Calculated properties

Task: estimate the hybrid DFT (HSE06) result for a two-Si-coordinated N dangling bond with extra H near the interface of Si₃N₄ and the polar faces of Al₀.₂₅Ga₀.₇₅N (5.4 Å into amorphous Si₃N₄ from interface 1 (metal-polar Al₀.₂₅Ga₀.₇₅N(0001)/Si₃N₄)) (remark: one site in one model; a lower structure may be missing; the defect moves or rebonds away from this site; not checked against measurements).
Answer: H binding energy (positive if bound) relative to interstitial H 5.7 Å into amorphous Si₃N₄, Fermi level at the CBM of Al₀.₂₅Ga₀.₇₅N -0.21 eV